DFT results

- 3R β-CuCNS, Te-for-N substitution, 1/13 substitution: PBEsol ΔE_sub 4.0 eV
- tetragonal Y4CNO2 in I4/mmm, no. 139: r²SCAN unit cell dimension a 4.910 Å, c-axis length 9.740 Å
- orthorhombic HfWSi in Pnma, no. 62, Al-for-W substitution, 1/8 substitution: r²SCAN D(E) averaged from about 0.4 eV below to about 0.4 eV above EF 0.363 states/eV per atom
- tetragonal Ca2Pt3CuGa4 in P-4m2, no. 115, La-for-Ca substitution, 1/8 substitution: GAM (remark: doubtful: it includes the strain energy of another functional's geometry) ΔE_sub -0.8 eV